Computed values

Ge$_{2}$Sn$_{4}$Se$_{5}$Te in P3m1, trigonal, -1% (11$\bar{2}$0) biaxial strain by DFT (PBEsol) => volume 25.2 Å³ per atom
Ti$_{2}$TaS$_{5}$Se in P3m1, trigonal, pressurized to 3 GPa by r2SCAN+rVV10 => density of states within about 0.2 eV of the Fermi level 0.304 states/eV per atom